DFT results

cubic Co2ZrMg in Fm-3m, no. 225 by PET-OMat-S (machine-learned potential) (remark: without LO-TO splitting) => highest Γ-point phonon frequency 311 cm-1
tetragonal MoRuNb2 in P4/mmm, no. 123 by PET-OMat-S (machine-learned potential) (remark: without LO-TO splitting) => highest Γ-point phonon frequency 264 cm-1
cubic HfOS in P213, no. 198, +1.5% axial strain in the [001] direction by r2SCAN meta-GGA (remark: without LO-TO splitting) => highest Γ-point phonon frequency 597 cm-1
orthorhombic Cu5Mn in Amm2, no. 38 by PET-OMat-S (machine-learned potential) (remark: not the ground state; without LO-TO splitting) => highest Γ-point phonon frequency 251 cm-1
hexagonal NiVSi in P-62m, no. 189 by HSE06 hybrid DFT (remark: not the ground state; without LO-TO splitting) => highest Γ-point phonon frequency 418 cm-1
RhIrAl in Fmmm by SevenNet-0 (machine-learned potential) (remark: without LO-TO splitting) => highest Γ-point phonon frequency 402 cm-1
hcp Cu in P63/mmc by PET-OMat-S (machine-learned potential) (remark: without LO-TO splitting) => highest Γ-point phonon frequency 245 cm-1
orthorhombic AlSc2YN4 in Pmmm, no. 47 by optB88-vdW (remark: without LO-TO splitting) => highest Γ-point phonon frequency 628 cm-1
tetragonal Cd4MgLi3 in P-4m2, no. 115 by PET-OMAD-S (machine-learned potential) (remark: without LO-TO splitting) => highest Γ-point phonon frequency 332 cm-1
tetragonal Hg3CoTi4 in P4/mmm, no. 123 by PET-OMat-S (machine-learned potential) (remark: doubtful: it relaxed to a cell whose proportions differ from the given one's by over 8%; without LO-TO splitting) => highest Γ-point phonon frequency 236 cm-1
orthorhombic Ta3ScO9 in Pnma, no. 62 by DFT (PBEsol) (remark: without LO-TO splitting) => highest Γ-point phonon frequency 903 cm-1
tetragonal ScLu2O2 in I4/mmm, no. 139 by HSE06 hybrid DFT (remark: without LO-TO splitting) => highest Γ-point phonon frequency 583 cm-1